crystal  case  theory  remark  result
IrCl(CO)3* + H* → Ir(CO)3* + HCl* on IrAl(110) (Al/Ir termination)  -  harmonic transition-state theory on optB88-vdW//rev-vdW-DF2  the same calculation in rev-vdW-DF2 missed its lab check on barriers; an earlier saddle may be higher  log10 of the forward rate constant in s⁻¹ at 200 °C, per site at unit coverages 4.2; log10 of the forward rate constant in s⁻¹ at 300 °C, per site at unit coverages 5.9; log10 of the forward rate constant in s⁻¹ at 400 °C, per site at unit coverages 7.1; log10 of the reverse rate constant in s⁻¹ at 300 °C, per site at unit coverages 10.5
reaction Mo(CH2CHCH2)Cp(CO)* → Mo(CH2CHCH2)(CO)* + (Cp)* on Mo(110)  -  harmonic transition-state theory on r²SCAN+rVV10//rev-vdW-DF2  the same calculation in rev-vdW-DF2 missed its lab check on barriers; DFT didn't follow the whole path  base-10 logarithm of the forward reaction rate constant in s⁻¹ at 200 °C 1.9; base-10 logarithm of the forward reaction rate constant in s⁻¹ at 300 °C 3.9; base-10 logarithm of the forward reaction rate constant in s⁻¹ at 400 °C 5.3; log10 of the reverse rate constant in s⁻¹ at 300 °C, per site at unit coverages -1.1
reaction Ni(tmeda)Cl2* + SiI3* → Ni(tmeda)Cl* + SiClI3* on Ni/Si-terminated NiSi(111)  tmeda: tetramethylethylenediamine  harmonic transition-state theory on rev-vdW-DF2  this method missed its lab check on barriers; the path may rise further; only an estimate, as no saddle converged  log10 of the forward rate constant in s⁻¹ at 200 °C, per site at unit coverages 5.2; log10 of the forward rate constant in s⁻¹ at 300 °C, per site at unit coverages 6.4; log10 of the forward rate constant in s⁻¹ at 400 °C, per site at unit coverages 7.2; log10 of the reverse rate constant in s⁻¹ at 300 °C, per site at unit coverages 4.8
cyclo[C(CHCH3)CCHCHCH](a) → cyclo[C(CCH3)CCHCHCH](a) + H(a) step on a NiSi2(111) slab with Si termination  -  harmonic transition-state theory on rev-vdW-DF2  this method missed its lab check on barriers  base-10 logarithm of the forward reaction rate constant in s⁻¹ at 200 °C 1.9; base-10 logarithm of the forward reaction rate constant in s⁻¹ at 300 °C 3.9; base-10 logarithm of the forward reaction rate constant in s⁻¹ at 400 °C 5.3; log10 of the reverse rate constant in s⁻¹ at 300 °C, per site at unit coverages 6.5
NH2_ad → NH_ad + H_ad on δ-Ni2Si (100) (Ni-terminated, axes b < a < c)  -  harmonic transition-state theory on optB88-vdW//rev-vdW-DF2  the same calculation in rev-vdW-DF2 missed its lab check on barriers  base-10 logarithm of the forward reaction rate constant in s⁻¹ at 200 °C -2.0; base-10 logarithm of the forward reaction rate constant in s⁻¹ at 300 °C 0.7; base-10 logarithm of the forward reaction rate constant in s⁻¹ at 400 °C 2.5; log10 of the reverse rate constant in s⁻¹ at 300 °C, per site at unit coverages 4.9
the reaction Al(N(CH3)2)(iPr-amd)* → Al(N(CH3)2)* + iPr-amd* on Al-terminated θ-CuAl2(001)  iPr-amd: N,N'-diisopropylacetamidinate  harmonic transition-state theory on r²SCAN+rVV10//rev-vdW-DF2  the same calculation in rev-vdW-DF2 missed its lab check on barriers; the surface itself rearranges; only an estimate, as no saddle converged  base-10 logarithm of the forward reaction rate constant in s⁻¹ at 200 °C -3.1; base-10 logarithm of the forward reaction rate constant in s⁻¹ at 300 °C -0.5; base-10 logarithm of the forward reaction rate constant in s⁻¹ at 400 °C 1.3; log10 of the reverse rate constant in s⁻¹ at 300 °C, per site at unit coverages 2.3
Rh(acac)2 + H → Rh(acac) + H(acac) (all species adsorbed on Rh(111))  Hacac: acetylacetone (enol), acac: acetylacetonate  harmonic transition-state theory on RPBE//rev-vdW-DF2  only an estimate, as no saddle converged  log10 of the forward rate constant in s⁻¹ at 200 °C, per site at unit coverages 2.4; log10 of the forward rate constant in s⁻¹ at 300 °C, per site at unit coverages 4.7; log10 of the forward rate constant in s⁻¹ at 400 °C, per site at unit coverages 6.4; log10 of the reverse rate constant in s⁻¹ at 300 °C, per site at unit coverages 6.8
the reaction TiCpCl* → TiCl* + (Cp)* on Al-terminated γ-TiAl(110)  -  harmonic transition-state theory on r²SCAN+rVV10//rev-vdW-DF2  the same calculation in rev-vdW-DF2 missed its lab check on barriers; the energy of spin polarization is rev-vdW-DF2's; the saddle has no imaginary mode on a rigid slab; the slab's lower magnetic state isn't used  base-10 logarithm of the forward reaction rate constant in s⁻¹ at 200 °C -6.9; base-10 logarithm of the forward reaction rate constant in s⁻¹ at 300 °C -3.3; base-10 logarithm of the forward reaction rate constant in s⁻¹ at 400 °C -0.8; log10 of the reverse rate constant in s⁻¹ at 300 °C, per site at unit coverages 9.7
reaction Ti(NH2)(Cp)* → Ti(NH2)* + (Cp)* on N/Ti-terminated TiN(100)  -  harmonic transition-state theory on optB88-vdW//rev-vdW-DF2  the same calculation in rev-vdW-DF2 missed its lab check on barriers  base-10 logarithm of the forward reaction rate constant in s⁻¹ at 200 °C -8.3; base-10 logarithm of the forward reaction rate constant in s⁻¹ at 300 °C -4.5; base-10 logarithm of the forward reaction rate constant in s⁻¹ at 400 °C -1.8; log10 of the reverse rate constant in s⁻¹ at 300 °C, per site at unit coverages 11.4
dissociation of adsorbed HCO into adsorbed CH and O on Ru(0001)  -  harmonic transition-state theory on RPBE//rev-vdW-DF2  -  base-10 logarithm of the forward reaction rate constant in s⁻¹ at 200 °C 4.0; base-10 logarithm of the forward reaction rate constant in s⁻¹ at 300 °C 5.6; base-10 logarithm of the forward reaction rate constant in s⁻¹ at 400 °C 6.7; log10 of the reverse rate constant in s⁻¹ at 300 °C, per site at unit coverages -4.8
surface step SiCl2CH3(ads) → CH3(ads) + SiCl2(ads) on CsCl-structured RuSi(110) with mixed Ru/Si termination  -  harmonic transition-state theory on rev-vdW-DF2  this method missed its lab check on barriers  base-10 logarithm of the forward reaction rate constant in s⁻¹ at 200 °C 0.4; base-10 logarithm of the forward reaction rate constant in s⁻¹ at 300 °C 2.5; base-10 logarithm of the forward reaction rate constant in s⁻¹ at 400 °C 3.9; log10 of the reverse rate constant in s⁻¹ at 300 °C, per site at unit coverages 8.4
c-[CH(O)CH2CH2CHCHCH2CH2CH]* + O* → c-[CCH2CH2CHCH(O)CH2CH2CH]* + OH* on Ir(211)  -  harmonic transition-state theory on r²SCAN+rVV10//rev-vdW-DF2  the same calculation in rev-vdW-DF2 missed its lab check on barriers; a lower path, on which other bonds change too, may exist  log10 of the forward rate constant in s⁻¹ at 200 °C, per site at unit coverages -5.0; log10 of the forward rate constant in s⁻¹ at 300 °C, per site at unit coverages -1.7; log10 of the forward rate constant in s⁻¹ at 400 °C, per site at unit coverages 0.7; log10 of the reverse rate constant in s⁻¹ at 300 °C, per site at unit coverages -6.2